DFT results

We ran HSE06 on r²SCAN geometries on a Ga atom (neighbours O at 1.80, 1.81, 1.90 and 1.96 Å; nearest metal Zn at 2.89 Å; 4.81 Å from the defect) at an O vacancy (charge +1; the missing O was bonded to 2 Ga and 1 Zn; nearest metals Ga at 1.7 Å, Zn at 2.3 Å, Ga at 3.1 Å, Ga at 3.3 Å and Ga at 3.4 Å) in amorphous Ga-Zn mixed oxide with a molar Ga-to-Zn ratio of 2:1 (remark: a learned potential made the glass; it may ionize in a larger cell; this form is never the stable one in HSE06) and found that its local s spin magnetization inside the PAW sphere is 0.003 electrons, its np↑ − np↓ within the atomic PAW sphere is 0.001 electrons and its d-orbital spin population in the atom's PAW sphere is 0.000 electrons. We ran PBEsol on r²SCAN geometries on the recoil ejection of F from the surface of rearranged form of fluorinated β-Ga2O3(010), with terminal F and bridging F (kick 25° from the outward normal at a random open azimuth to the F atom, which has 1 F-Ga bond to the surface and is outermost, 1.37 nm² cell at 0 K) (remark: not checked against measurements) and found that its E_removal (neutral F to infinite separation, unrelaxed) is 5.50 eV. When a complex of substitutional C on the B site and substitutional Si on the B site (C_B–Si_B) in h-boron nitride (P63/mmc, No. 194) (at the experimental lattice parameters, charge state 0) is calculated with DFT-r2SCAN, the average partial charge from Bader analysis of 2 boron atoms 3.3 Å away from the defect center is 2.21 e, the average partial charge from Bader analysis of 2 boron atoms 3.4 Å away from the defect center is 2.22 e, the average partial charge from Bader analysis of 2 boron atoms 3.8 Å away from the defect center is 2.22 e and the QTAIM charge of a single N atom 4.0 Å away from the defect centre is -2.22 e. When a P interstitial defect (P_i) in hafnon (hafnium(IV) silicate) is calculated with DFT-HSE06 (remark: a lower state may be missing; a charge may not be stable; the carriers may be the host's own; the host's gap may be too narrow; this method missed its lab check), the transition level (-3/-5) below Ec is 0.14 eV. When an ordered monolayer of the sulfonic acid C6H6O3S (R-SO3H → RSO3* + ½ H2, R = phenyl) on clean Ir(111) (grafting density 3.93 molecules/nm², 2 per simulation cell) is calculated with rev-vdW-DF2 (remark: this kind of calculation missed its lab check), the monolayer height, measured from the uncoated surface's highest atom to the molecules' highest atom with H omitted is 7.2 Å. We ran DFT-HSE06 on an O vacancy with added F near the interface of Al2O3 on As-terminated In0.5Ga0.5As(001) (5.2 Å into the amorphous Al2O3 from interface 1, the upper As-terminated (001) face of In0.5Ga0.5As against Al2O3) (remark: one site in one model) and found that its net spin polarization N↑ − N↓ in charge state +1 is 0.00 μ_B, its shortest bond distance from the F atom, to a neighbouring Al, charge state +1 is 1.804 Å and its IAO charge of the F atom, charge state +1 is -0.51 e. When a surface Al atom (bonded to 4 N, and to W of the adsorbate; 1.1 Å below the adsorbate-free surface's top heavy atom) beside reacted W(NtBu)2(NMe2)2 (split into C10H24N3W (on Al and N) and C2H6N (on Al)) on bare AlN(10-10) (coverage 0.59 per nm²) is calculated with r²SCAN ΔSCF on r²SCAN+rVV10 geometries (remark: its lab check passed, but had no case like this; other products may be lower), the Al 2p3/2 BE shift from the substrate signal is 0.15 eV, the initial-state component of the Al 2p3/2 binding energy shift with respect to the substrate line is 0.24 eV and the final-state (screening) contribution to the Al 2p3/2 binding energy shift from the substrate line is -0.09 eV. When the reaction SiFN(CH3)2* → SiN(CH3)2* + F* on Si-terminated ZrSi2(021) (axes c < a < b) is calculated with harmonic transition-state theory on r²SCAN+rVV10//rev-vdW-DF2 (remark: the same calculation in rev-vdW-DF2 missed its lab check on barriers; the barrier may be too low, as DFT didn't follow the whole path), the log10(k1/s⁻¹), forward step, T = 200 °C is 6.4, the log10(k1/s⁻¹), forward step, T = 300 °C is 7.6, the log10(k1/s⁻¹), forward step, T = 400 °C is 8.5 and the lg(k_rev/s⁻¹) at 300 °C, site-normalised, unit coverages is 3.9. When the reaction SiHCl2* → SiHCl* + Cl* on Rh(100) is calculated with rev-vdW-DF2 (remark: this method missed its lab check; further bonds break past the saddle), the energy barrier for the surface reaction from the adsorbed initial state is 0.01 eV. We ran r²SCAN+rVV10 on the band of the S-H stretch of weakly hydrogen-bonded SH bonded to Ge (2 modes per cell) at the reacting site before the step S-H* + MoO2Cl2 → S-MoO2Cl* + HCl on Ge(100)-(2×1) with 0.5 ML SH and 0.5 ML H (one of each on every dimer, SH all on one side of the row) (1.3 nm² surface cell) (remark: rough for a hydrogen-bonded group) and found that its 0→1 transition wavenumber (Morse oscillator estimate) is 2484 cm^-1. When Zn on a lattice site (Zn_Os) in osmium (Os) (P63/mmc, No. 194) is calculated with RPBE on r²SCAN geometries (remark: not checked against measurements), the Zn defect formation energy (reference: elemental bulk Zn) is 1.19 eV. When the etch step Cl2(g) → Cl (on a further Si) + Cl (on its neighbour Si), with the surface's Si-Si and Si-Si parted, and Si-H formed (the first reaction of Cl2 near the Si-Si back bond of (*Si)3SiH) on Si(111):H with one H per top Si (1.15 nm² supercell) is calculated with rev-vdW-DF2//r²SCAN+rVV10 (remark: r2SCAN+rVV10 missed its lab check on barriers; another bond may react more easily), the barrier height measured from the adsorbed state is 0.48 eV, the transition-state energy vs. reactants at infinite separation is 0.22 eV, the backward reaction barrier is 1.23 eV and the effective activation energy Ea,eff (largest uphill climb from any state to a later one) is 0.48 eV. We ran DFT-HSE06 on a Ge dangling bond (backed by three Ge) with added F near the interface of GeO2 on Ge(001) (model 2) (0.0 Å into the Ge from interface 2) (remark: one site in one model; the site was built around H, so may be tight; a lower structure may be missing; not checked against measurements) and found that its ΔE_pass (molecular F2 reference, EF at Ge midgap, negative if exothermic) is -3.18 eV and its E(products) − E(reactants) for passivation by HF yielding 1/2 H2, with εF at germanium midgap is -0.27 eV. We ran PBEsol on HSE06 geometries on a complex of substitutional Si on the Hf site and substitutional W on the Hf site (Si_Hf–W_Hf) in m-hafnium dioxide (charge +1, spin 1/2, about C1 symmetry, nucleus: W with 7 O at 1.91 to 2.22 Å, part of the defect and with the most spin) and found that its site spin magnetisation (Voronoi-cell integration) is 0.672 electrons. When a C atom (in a molecule with no bond to the surface; bonded to 3 H and C; one of 3 alike) of intact adsorbed tBuCOOH on α-cristobalite SiO2 (101) with a trimethylsiloxy grafting density of 2.4 nm⁻² and a surface OH density of 2.4 nm⁻² (0.61 nm⁻² coverage) is calculated with r²SCAN ΔSCF on r²SCAN+rVV10 geometries (remark: not checked against measurements; one of several forms of this termination; at best metastable, as a reacted form is lower), the core-level C 1s binding-energy shift (relative to C bonded to 3 H and C in gaseous tBuCOOH, a mean over 3 such atoms) is -0.75 eV, the initial-state part of the C 1s shift (relative to C bonded to 3 H and C in gaseous tBuCOOH, a mean over 3 such atoms) is -0.04 eV and the final-state (screening) part of the C 1s shift (relative to C bonded to 3 H and C in gaseous tBuCOOH, a mean over 3 such atoms) is -0.71 eV. When substitutional Ti on the Al site (Ti_Al) in cubic aluminium antimonide (1 × 10^20 defects per cm^3, each with charge -1 and 2 unpaired electrons, no phonon scattering by free carriers) is calculated with PBEsol (partly with r²SCAN force constants) + T-matrix and Boltzmann transport (remark: the same calculation in r2SCAN missed its lab check on dopants that give free carriers; leaves out scattering by the defect's spin or reorientation), the mean inverse phonon lifetime at 0.5 THz from the defect mass difference alone is 0.0025 ns⁻¹, the mean inverse phonon lifetime at 1 THz from the defect mass difference alone is 0.061 ns⁻¹, the mean inverse phonon lifetime at 1.5 THz from the defect mass difference alone is 1.1 ns⁻¹, the mean inverse phonon lifetime at 2 THz from the defect mass difference alone is 2.6 ns⁻¹ and the mean inverse phonon lifetime at 3 THz from the defect mass difference alone is 0.74 ns⁻¹.